Simulation summary

Within PET-OMAD-S (machine-learned potential), SrZn2SnGe [I4mm, #107] is found to have a volume per atom of 21.9 Å3/atom.
Sr3Ag2Mg2P4 [P-3m1] was studied in PET-OMat-S (machine-learned potential), where its volume per atom equals 23.7 Å3/atom.
TaRu5Al4 [P4/mmm] was studied in r2SCAN meta-GGA, where its volume per atom equals 13.8 Å3/atom.
Within DFT-LDA, ordered Cd0.75Zn0.25Se [Cm, #8] is found to have a volume per atom of 26.0 Å3/atom.